Calculated properties

wurtzite zinc selenide(10-10) slab, 10.3 Å slab
functional: PBE+U
remark: doubtful: it includes the strain energy of another functional's geometry
surface energy: 0.3 J/m2
lab value: ZnSe (F-43m): surface energy = 0.6 J/m² ((110) face, fracture energy, fracture experiments)

D03 trimanganese silicide(110) slab, 7.9 Å slab
functional: r2SCAN
remark: doubtful: it includes the strain energy of another functional's geometry
surface energy: 2.4 J/m2

altaite (lead telluride), (110) surface plane, 9.1 Å slab
functional: PET-OMat-S (machine-learned potential)
surface energy: 0.2 J/m2

Al (space group Fm-3m), (001) surface, 4.0 Å film
functional: PBEsol
remark: doubtful: it includes the strain energy of another functional's geometry
surface energy: 1.1 J/m2
lab value: Al (fcc, Fm-3m): mean surface energy = 1.169 J/m² (polycrystal, ultrasonic measurement)

trigonal Al1 N3 Sc1 Y1(11-20) slab (space group P3m1, no. 156), 6.4 Å slab
functional: PET-OMat-S (machine-learned potential)
surface energy: 1.7 J/m2

AlZr (space group P-6m2), (11-20) surface, 6.1 Å film
functional: optB86b-vdW
remark: doubtful: it includes the strain energy of another functional's geometry
surface energy: 1.5 J/m2

orthorhombic Ca1 F4 Mg1(010) slab (space group Cmmm, no. 65), 3.6 Å slab
functional: PBE+D3
surface energy: 0.8 J/m2

trigonal Cu1 Mg1 O3 Zn1(11-20) slab (space group P3m1, no. 156), 9.6 Å slab
functional: r2SCAN
remark: doubtful: it includes the strain energy of another functional's geometry
surface energy: 1.1 J/m2

orthorhombic lanthanum lutetium oxide(100) slab, 11.8 Å slab
functional: LDA
surface energy: 1.3 J/m2

TiTaSi2 (space group Immm), (100) surface, 7.1 Å film
functional: PBE
surface energy: 2.0 J/m2

CoNi2Si6 (space group P-3m1), (11-20) surface, 5.7 Å film
functional: PBEsol
surface energy: 1.7 J/m2

hexagonal sodium bismuthide(0001) slab (space group P63/mmc, no. 194), 11.2 Å slab
functional: r²SCAN+rVV10+SOC
remark: doubtful: it includes the strain energy of another functional's geometry
surface energy: 0.4 J/m2